Within HISS, Cr on Si's site in diamond cubic Si (Fd-3m) (net spin 2 μB at charge 0 and 3 μB at charge -1) (remark: may be a broken-symmetry spin state; such barriers missed their lab check, and real ones can be far lower) is found to have an activation barrier for capture of an electron at charge 0, Marcus model of 0.09 eV.
Substitutional phosphorus on the oxygen site in monoclinic HfO$_{2}$ (P2$_{1}$/c) (on the O site with 3 Hf neighbours at a mean 2.08 Å, net spin 0 μB at charge +1 and 1 μB at charge 0) was studied in HISS (remark: it has rearranged away from the named sites; a lower electronic state was found; one charge is never the lowest (negative U); the carrier changes its orbital on the way; such barriers missed their lab check, and real ones can be far lower), where its activation barrier for capture of an electron at charge +1, Marcus model equals 0.00 eV.